Calculated properties

Formula, Space group, System, Functional, Remark, Result
Au₂La₃, I4/mmm, -, r²SCAN, -, energy of formation -0.67 eV/atom
CuNiCoW, Pmmm, -, SevenNet-0 (machine-learned potential), doubtful: it relaxed to a cell whose proportions differ from the given one's by over 8%; without LO-TO splitting, top optical phonon 231 cm-1
O1-NiO2, P-3m1, +1.12% shear strain between [11-20] and [1-100], r2SCAN+D3(BJ), -, calculated band gap 1.17 eV
YOCl, R-3m, -, r2SCAN+D3(BJ), -, bulk modulus 42 GPa